First-principles data

We ran r²SCAN on Na on Si's site in HfSiO4 [I41/amd] and found that its d_NN(Na–O) at q = +3 is 2.16 Å, its magnitude of the Na displacement from its lattice site for defect charge +3 is 1.69 Å, its d_NN(Na–O) at q = +2 is 2.05 Å, its magnitude of the Na displacement from its lattice site for defect charge +2 is 1.76 Å, its d_NN(Na–O) at q = 0 is 1.98 Å and its magnitude of the Na displacement from its lattice site for defect charge 0 is 1.46 Å. When Na on Pb's site in PbZrO3 [Pbam] (on the 4h site with 8 O neighbours at a mean 2.73 Å) is calculated with r²SCAN (remark: this charge state isn't settled), the d_NN(Na–O) at q = +1 is 2.50 Å and the magnitude of the Na displacement from its lattice site for defect charge +1 is 0.20 Å. When a Na_Bi center in Aurivillius-phase strontium bismuth tantalate [Cmc2_1, #36] is calculated with DD-RSH-CAM (remark: this charge state isn't settled), the d_NN(Na–O) at q = +3 is 2.23 Å, the magnitude of the Na displacement from its lattice site for defect charge +3 is 1.09 Å, the d_NN(Na–O) at q = +1 is 2.26 Å, the magnitude of the Na displacement from its lattice site for defect charge +1 is 0.80 Å, the d_NN(Na–O) at q = -2 is 2.32 Å and the magnitude of the Na displacement from its lattice site for defect charge -2 is 0.05 Å.